Computed values

## non-crystalline germanium-arsenic-tellurium (20 at.% Ge, 41 at.% As and 39 at.% Te)
r2SCAN+rVV10 results
remark: a learned potential made the glass
mass density (ρ): 5.166 g/cm3
Young's modulus of elasticity: 23.4 GPa
mean coordination number ⟨r⟩: 2.84
avg. bond length: 2.579 angstrom
energy of formation: 0.0898 eV atom⁻¹

## non-crystalline arsenic-antimony-selenium (5 at.% As, 35 at.% Sb and 60 at.% Se)
r2SCAN with HSE06's shift results
remark: a learned potential made the glass; this method failed a lab check: Tauc gap, between like materials
theoretical Tauc band gap: 1.41 eV